First-principles data

Compound & System & Theory & Remark & Result \\
\hline
a 6-atom Ru cluster on Cu(111) & lowest form found, unreacted with the surface & r2SCAN+rVV10 & this method missed its lab check & average adatom–adatom binding energy per atom of the cluster, isolated-adatom reference (positive = attractive) 1.42 eV; energy to remove one atom from the cluster as an isolated adatom 2.06 eV; E/atom above the bulk metal 1.79 eV; mean adsorption energy per atom relative to free atoms (positive = exothermic) 4.88 eV; E$_{frag}$ (4 + 2 atoms, fragments adsorbed) 1.92 eV; E$_{frag}$ (3 + 3 atoms, fragments adsorbed) 2.17 eV \\
[Al(C$_6$H$_6$NO$_6$)(H$_2$O)$_2$] in aqueous solution & octahedral, singlet, ligand bound by 1 amine N and 3 carboxyl O; ligand, in any protonation state: nitrilotriacetate & ωB97M-V/SMD//B3LYP-D4 with no outer waters & - & HOMO energy -10.264 eV; LUMO energy level (E$_{LUMO}$, potentially a diffuse state) 0.570 eV; implicit solvation energy -259.6 kJ mol⁻¹; net dipole moment 14.00 D \\
CH$_3$O overlayer on ZrSi$_2$(021) (Si termination, c < a < b) & 0.92 nm² of surface per periodic cell & RPBE//rev-vdW-DF2 & not checked against measurements; the surface itself rearranges; lies above a mixture of thinner and denser layers in rev-vdW-DF2 & coverage-dependent average formation energy per adsorbate, θ = 4.4 nm⁻², relative to CH$_4$, H$_2$O and H$_2$ in the gas phase 0.56 eV \\
isolated neutral K–Se atom pair & lowest electronic state found, relative to the separated-atom limit & scalar-relativistic ωB97M-V & not checked against measurements & V(r = 1.1 Å) 79.49 eV; V(r = 1.2 Å) 52.49 eV; V(r = 1.3 Å) 35.04 eV; V(r = 1.4 Å) 23.79 eV; V(r = 1.5 Å) 16.45 eV; V(r = 1.6 Å) 11.32 eV \\
the gas-phase dissociation Pd(acac) → Pd + acac & acac: acetylacetonato & r2SCAN-D4//ωB97X-D3(BJ) & not checked against measurements & BDE(0 K) 3.02 eV \\
aqueous conversion of [Au(C2O4)(H2O)]⁻ (linear, singlet, ligand bound by 1 carboxyl O) to [Au(C2HO4)(OH)]⁻ (linear, singlet, ligand bound by 1 carboxyl O, protonated at carboxyl O) & balanced by liquid water; ligand, in any protonation state: oxalate & PBE0-D3(BJ)/SMD//B3LYP-D4 with no outer waters & not checked against measurements & standard Gibbs energy change at 25 °C 1.3 kJ mol⁻¹ \\
the first intermediate in the aqueous cleavage of the Si-O bond of Si(OH)2-O in the ring Si(OH)2O(SiH2O)4 (a cluster model of SiO2) by H3PO4 & 3 further explicit waters, etchant at 1 mol/L, associative path; at this point: adduct & B3LYP-D4/C-PCM & - & Si–O_LG distance (LG: leaving group) 1.731 angstrom \\
amorphous Si$_{28}$B$_{24}$N$_{54}$C$_8$H$_{10}$ cell representing SiBCN with 8 at.% H & reaction B-C + H2 → B-H + H-C of one molecule with one B-C bond, at one bond of length 1.72 Å chosen for a low saddle-point energy, nearest neighbours 1 N and 2 C for the attacked B and 4 B for the leaving C (at 87°, 109° and 119° relative to the bond) & rev-vdW-DF2 on r2SCAN+rVV10 geometries & barely checked against measurements; the glass is a bond-switching model; other bonds change too; this glass's gap and easiest reactions may be those of defects; probably about 0.2 eV too low, to judge by coupled cluster on molecules & transition-state energy relative to the gas-phase molecule and pristine glass 0.54 eV; transition-state energy above the molecule's lowest state beside the bond 0.73 eV \\